Computed values

- W5GeB2 (space group I4/mcm, tetragonal): r2SCAN meta-GGA D_calc 16.31 g cm⁻³, cohesive energy Ec 7.14 eV per atom, total density of states (TDOS) at EF 0.545 per eV per atom
- B2O3 (boron oxide) (space group P-6, hexagonal): r2SCAN meta-GGA D_calc 1.47 g cm⁻³, E_compound − E_competing phases 46 meV atom⁻¹, cohesive energy Ec 6.68 eV per atom [experimental value: B2O3 (amorphous): density 1.81 g/cm³ (298 K); B2O3 (phase not stated): cohesive energy 6.467 eV per atom (heats of formation)]